Calculated properties

Formula & Theory & Work of separation W$_{sep}$ [J m⁻²] & Smallest cross-interface atomic separation [angstrom] & Interface dipole (ID) [eV] \\
\hline
tetragonal Cu2ZnGeS4(103) with a hexagonal Na3Sb(10-10) overlayer & r2SCAN+rVV10 & 0.827 & 2.50 & -2.18 \\
ZnTiO$_{3}$(10-14) [R-3]/MgTiO$_{3}$(10-14) [R-3] stack, fit 2 & r2SCAN+rVV10 & 2.49 & 2.01 & 0.382 \\